Calculated properties

| Formula | Symmetry | Case | Functional | Remark | Result |
|---|---|---|---|---|---|
| Ni2In-type rubidium sulphide | - | - | r2SCAN+rVV10 | has imaginary modes | most imaginary phonon frequency -30 cm-1; highest phonon frequency 236 cm-1; highest longitudinal phonon frequency at gamma 236 cm-1 |
| triclinic RbY(SeO3)Cl2 | P-1 | hole carriers | r2SCAN+SOC | The holes are so heavy that they may hop rather than move in bands, which the calculation assumes | Seebeck coefficient at 900 K (doping 1e+18 per cm³) 837 μV/K; Seebeck coefficient at 900 K (doping 1e+19 per cm³) 638 μV/K; Seebeck coefficient at 900 K (doping 1e+20 per cm³) 440 μV/K; Seebeck coefficient at 900 K (doping 1e+21 per cm³) 244 μV/K |
| trigonal NaSr3Gd(PO4)3F | P-3 | - | HSE06 hybrid DFT | - | electronic permittivity 2.68; refractive index 1.64; birefringence 0.027; reflectance below the gap 0.058; electronic polarisability 24.2 Å³ per formula unit |
| rhombohedral NiCr2GeO6 | R3 | - | r2SCAN+U and HSE06 | - | electronic permittivity 4.72; ionic permittivity 5.78; refractive index 2.17; birefringence 0.012; reflectance below the gap 0.137; electronic polarisability 12.8 Å³ per formula unit |
| monoclinic KNdSiS4 | P21 | - | r2SCAN+rVV10 | - | mean phonon frequency (K) 101 cm-1; mean phonon frequency (Nd) 107 cm-1; mean phonon frequency (Si) 403 cm-1; mean phonon frequency (S) 240 cm-1 |
| tetragonal SrSnF4 | P4/nmm | n-type carriers | HSE06+SOC | - | highest power factor over relaxation time (300 K) 13 ×10¹⁰ W/(m K² s); highest power factor over relaxation time (600 K) 25 ×10¹⁰ W/(m K² s); highest power factor over relaxation time (900 K) 37 ×10¹⁰ W/(m K² s) |
| tetragonal CsSr2Nb3O10 | P4/mmm | n-type carriers | r2SCAN+SOC | - | highest power factor over relaxation time (300 K) 3.8 ×10¹⁰ W/(m K² s); highest power factor over relaxation time (600 K) 7.4 ×10¹⁰ W/(m K² s); highest power factor over relaxation time (900 K) 11 ×10¹⁰ W/(m K² s) |
| TaW | P21/m | - | r2SCAN meta-GGA | - | plasma energy 7.4 eV; root mean square Fermi speed 0.68 ×10⁶ m/s; states of both spins at Fermi level 0.76 per eV per atom; electron phonon coupling lambda 0.43; transport electron phonon coupling 0.41; phonon energy below which half of the transport coupling lies 18 meV |